O vacancy with added H near the interface of SiO2 on the polar faces of GaN, interface 1 between GaN (Ga face, (0001)) and amorphous SiO2, 0.7 Å into the SiO2 by HSE06 (remark: one site in one model; a metastable level; this method missed its lab check) -> ε(+1/0) − E_VBM, GaN 2.82 eV
a Si dangling bond (backed by three N) with P in place of the Si near the interface of Si3N4 on the polar faces of GaN, 1.0 Å into the amorphous Si3N4 from interface 2, the N face, (000-1), of GaN against Si3N4 by r2SCAN (remark: one site in one model; the glass itself may hold the carrier; a nearby site is lower; a lower state of another sort isn't counted; the same calculation in HSE06 missed its lab check) -> ε(+2/0) − E_VBM, GaN 0.83 eV
N vacancy in the interfacial region of pseudomorphic Al0.25Ga0.75N on GaN(0001), GaN (000-1) N-face against Al0.25Ga0.75N, interface 2, 0.9 Å into GaN, site bonded to 1 Al + 3 Ga by TASK (remark: one site in one model; the same calculation in HSE06 missed its lab check) -> ε(+3/+1) − E_VBM, GaN 0.05 eV, ε(+1/0) − E_VBM, GaN 2.78 eV, ε(0/-1) − E_VBM, GaN 2.94 eV
near-interface H_i at the GaN(0001)/Al2O3 interface, 3.5 Å from interface 2 toward the GaN bulk, N-polar GaN(000-1) in contact with Al2O3, +1 charge state bonded to 1 N, -1 charge state bonded to 3 Ga by HISS (remark: one site in one model; its depth differs with its charge; the same calculation in HSE06 missed its lab check) -> ε(+1/-1) − E_VBM, GaN 3.50 eV
a Ga dangling bond (backed by three N) near the interface of HfO2 on GaN(0001), 0.7 Å into the GaN from interface 1, the Ga face, (0001), of GaN against HfO2 by r2SCAN (remark: one site in one model; one charge is only metastable; the same calculation in HSE06 failed its lab check on Si and SiC) -> ε(0/-1) − E_VBM, GaN 2.68 eV
near-interface H_i at the GaN(0001)/Al2SiO5 interface, 5.1 Å into the GaN from interface 2, the N face, (000-1), of GaN against Al2SiO5, bonded to 1 Ga + 1 N at charge +1, bonded to 3 Ga at charge -1 by HSE06 (remark: one site in one model; a metastable level; this method missed its lab check) -> ε(0/-1) − E_VBM, GaN 1.90 eV, EC − Et (0/-1, GaN) 1.31 eV, (0/-1) charge transition level above the a-Al2SiO5 VBM 2.85 eV, (0/-1) charge transition level below the CBM of amorphous Al2SiO5 2.87 eV
N vacancy in the interfacial region of pseudomorphic Al0.5Ga0.5N on GaN(0001), depth 6.2 Å in GaN, interface 2 = N-polar (000-1) GaN meeting Al0.5Ga0.5N, 4 Ga nearest neighbours by TASK (remark: one site in one model; the same calculation in HSE06 missed its lab check) -> ε(+1/0) − E_VBM, GaN 2.70 eV, ε(0/-1) − E_VBM, GaN 2.73 eV